Within r²SCAN, Na15SnGe8P (Cmcm) is found to have an electron DOS mass m_de of 0.18 mₑ, a conduction-band effective DOS at 300 K of 1.9e+18 cm^-3, an energy separation to the next conduction band of 0.06 eV, a m_h* of 0.31 mₑ, a m_h* (DOS) of 0.72 mₑ and an effective density of states at the valence band edge at 300 K of 1.5e+19 cm^-3.